First-principles data

compound, case, method, remark, electric quadrupole coupling constant C_Q of the O-17 nucleus [MHz]
non-crystalline InGaZnO4, "O atom (bonded to 2 In, 1 Ga and 1 Zn at 1.85 to 2.24 Å), quenched structure 6, no defects", HSE06 on r²SCAN geometries, such values missed their lab check; a learned potential made the glass, 3.92